Q: What does a collision-limit estimate on CCSD(T)//PBE0-D3(BJ) give for the gas-phase reaction SnMe3(OH) → SnMe2(OH) + Me (remark: not checked against measurements)?
A: The log10 k_∞ (s⁻¹), upper bound, 200 °C is -13.7, the log10 k_∞ (s⁻¹), upper bound, 300 °C is -8.1 and the log10 k_∞ (s⁻¹), upper bound, 400 °C is -4.2.

Q: What does PBEsol ΔSCF on r2SCAN geometries give for the O_C-O_C associate in C (Fd-3m, #227) (charge -2, atom: C with 3 C at 1.45 to 1.47 Å, 2.2 Å from the defect) (remark: such values missed their lab check)?
A: The ΔE_B(C 1s) relative to the perfect crystal is -5.31 eV.